{"compound": "S-adsorbed Ir(111) (θ = 15.7 S/nm², initially adsorbate-free surface)", "system": "0.76 nm² surface cell", "method": "r2SCAN+rVV10", "remark": "a rebuilt layer, which a real surface needn't reach; from a provisional projection", "mean ICOHP of the intact back bonds to Ir before the modification (surface Ir bonded to 1 S of the added atoms) [eV]": -1.44, "mean ICOHP of the intact back bonds to Ir after the modification (surface Ir bonded to 1 S of the added atoms) [eV]": -1.47}